## Ti7V8BO28 in P1, No. 1
r²SCAN+U results
bulk modulus: 138 GPa

## VSbO5 in P4_12_12, No. 92
r²SCAN+U+rVV10 results
volume: 15.4 Å³/atom

## Hf15Pb6C10 in C2/m, No. 12
r2SCAN meta-GGA results
magnetic moment: 0.00 μB/atom

## W3B2C2 in P63/mmc
r2SCAN meta-GGA results
bulk modulus: 368 GPa

## Ga2AlGe3As3O18 in P312, No. 149, (0001) facet, against: GaN
DD-RSH-CAM, as a correction to r²SCAN+rVV10 results
ionisation energy by DD-RSH-CAM: 11.61 eV
electron affinity by DD-RSH-CAM: 6.03 eV

## HfTa2C3 in Immm, No. 71, V(Hf)[0] defect
r²SCAN with the RPA's correction results
energy of a vacancy of the least electronegative element with the RPA's correction: 5.79 eV

## HfMo2N4 in Pnnm, No. 58
r2SCAN meta-GGA results
formation energy: -1.10 eV/atom

## ThPd3Au4 in P4mm, No. 99, (112) facet
r2SCAN meta-GGA results
surface energy: 1.06 J/m2